First-principles data

Formula & Symmetry & Case & Theory & Remark & Result \\
\hline
Rh4CuAl3 & R-3m & neutral Cu vacancy, 32-atom cell & DFT (PBEsol) & - & DOS near E$_{F}$ (about ±0.4 eV) 0.403 states/eV per atom \\
PtCu6 & P-1 & - & HSE06 hybrid DFT & - & DOS near E$_{F}$ (about ±0.4 eV) 0.239 states/eV per atom \\
HfPt6Cu & P4/mmm & Ni substituting for Cu, 1 in 4 & HSE03 & - & DOS near E$_{F}$ (about ±0.4 eV) 0.618 states/eV per atom; DOS spin polarization near E$_{F}$ 0.76 %; highest spin magnetic moment among all atomic sites 1.570 μ_B \\
W$_{4}$Ir$_{4}$MnCo$_{7}$ & Pm, #6 & middle pair & DFT (PBEsol) & - & DOS near E$_{F}$ (about ±0.4 eV) 0.802 states/eV per atom; DOS spin polarization near E$_{F}$ 0.28 %; net spin magnetic moment per cell 1.939 μ_B; highest spin magnetic moment among all atomic sites 0.406 μ_B; E$_{int}$ of the pair (< 0 for attraction) -0.045 eV \\
W2MoN3 & C2 & neutral N vacancy, 36-atom cell & r2SCAN+SOC & - & DOS near E$_{F}$ (about ±0.4 eV) 0.478 states/eV per atom \\
PtZn$_{3}$ & C2/m, #12 & neutral vacancy on the Zn sublattice (site 1 of 3), supercell of 32 atoms & r2SCAN meta-GGA & - & DOS near E$_{F}$ (about ±0.4 eV) 0.291 states/eV per atom \\
Sb2AsS2 & C2/m & Ir substituting for Sb (5-fold site), 1 in 12 & rVV10 & doubtful: the average over energy may be far from the value at the Fermi level itself, and can even change the other way & DOS near E$_{F}$ (about ±0.4 eV) 0.095 states/eV per atom \\
SnSTe & I4$_{1}$md, #109 & substitutional I on the Te site, site fraction 1/8 & r2SCAN meta-GGA & - & DOS near E$_{F}$ (about ±0.4 eV) 0.271 states/eV per atom \\
Mo$_{2}$CoNi & P4/mmm, #123 & neutral Co on the Mo site, supercell of 32 atoms & DFT (PBEsol) & - & DOS near E$_{F}$ (about ±0.4 eV) 0.951 states/eV per atom; DOS spin polarization near E$_{F}$ 2.82 %; net spin magnetic moment per cell 5.207 μ_B; highest spin magnetic moment among all atomic sites 1.126 μ_B \\
Y$_{4}$Pd$_{3}$Cu & Pmm2, #25 & neutral Pd on the Cu site, supercell of 32 atoms & HSE12s & - & DOS near E$_{F}$ (about ±0.4 eV) 0.570 states/eV per atom \\
Y$_{3}$Pd$_{2}$Sn$_{3}$ & P31m, #157 & - & HSE06 hybrid DFT & - & DOS near E$_{F}$ (about ±0.4 eV) 0.399 states/eV per atom \\
Fe$_{2}$ZnAl & I4/mmm, #139 & substitutional Hg on the Zn site, site fraction 1/9 & MS1 & - & DOS near E$_{F}$ (about ±0.4 eV) 0.436 states/eV per atom; DOS spin polarization near E$_{F}$ -30.24 %; net spin magnetic moment per cell 37.09 μ_B; highest spin magnetic moment among all atomic sites 2.181 μ_B \\
fcc palladium & - & Hf substitutional, site fraction 1/27 & r2SCAN meta-GGA & - & DOS near E$_{F}$ (about ±0.4 eV) 1.414 states/eV per atom \\
Nb$_{2}$MoAlC$_{2}$ & P3m1, #156 & neutral vacancy on the Al sublattice (next to 6 Al and 6 Nb), supercell of 48 atoms & DFT (PBEsol) & - & DOS near E$_{F}$ (about ±0.4 eV) 0.455 states/eV per atom \\
TiWNi$_{2}$Si$_{2}$ & P2$_{1}$/m, #11 & - & DFT (PBEsol) & - & DOS near E$_{F}$ (about ±0.4 eV) 0.621 states/eV per atom \\
Sc3Cu4Sn2 & P31m & Pt substituting for Cu (9-fold site), 1 in 12 & vdW-DF-cx & - & DOS near E$_{F}$ (about ±0.4 eV) 0.613 states/eV per atom \\
MnPd$_{7}$ & Fm$\bar{3}$m, #225 & neutral vacancy on the Mn sublattice, supercell of 32 atoms & DFT (PBEsol) & not the ground state & DOS near E$_{F}$ (about ±0.4 eV) 1.277 states/eV per atom; DOS spin polarization near E$_{F}$ 0.48 %; highest spin magnetic moment among all atomic sites 4.077 μ_B \\
RhPdCu$_{6}$ & P4/mmm, #123 & neutral Rh on the Pd site, supercell of 32 atoms & r2SCAN+SOC & - & DOS near E$_{F}$ (about ±0.4 eV) 0.692 states/eV per atom \\
layered perovskite distrontium ruthenate & I4/mmm, #139 & substitutional Re on the Ru site, site fraction 1/5 & DFT (PBEsol) & - & DOS near E$_{F}$ (about ±0.4 eV) 0.369 states/eV per atom; DOS spin polarization near E$_{F}$ -1.26 %; net spin magnetic moment per cell 1.721 μ_B; highest spin magnetic moment among all atomic sites 0.245 μ_B \\
La2PtPd5 & Pbam & neutral La vacancy, 32-atom cell & SOGGA & - & DOS near E$_{F}$ (about ±0.4 eV) 0.684 states/eV per atom \\
La$_{3}$Rh$_{9}$P$_{2}$ & P$\bar{3}$m1, #164 & neutral vacancy on the P sublattice, supercell of 28 atoms & r2SCAN+SOC & - & DOS near E$_{F}$ (about ±0.4 eV) 0.802 states/eV per atom \\
Pt$_{6}$ZnSb & Fm$\bar{3}$m, #225 & neutral vacancy on the Pt sublattice, supercell of 32 atoms & vdW-DF2 & - & DOS near E$_{F}$ (about ±0.4 eV) 0.543 states/eV per atom \\
Ga$_{4}$Bi$_{3}$Sb & P$\bar{4}$3m, #215 & - & HSE06 hybrid DFT & - & DOS near E$_{F}$ (about ±0.4 eV) 0.040 states/eV per atom \\
RuCu$_{3}$O$_{6}$ & R$\bar{3}$, #148 & substitutional Rh on the Ru site (site 1 of 2), site fraction 1/4 & r2SCAN meta-GGA & doubtful: the average over energy may be far from the value at the Fermi level itself, and can even change the other way & DOS near E$_{F}$ (about ±0.4 eV) 0.396 states/eV per atom \\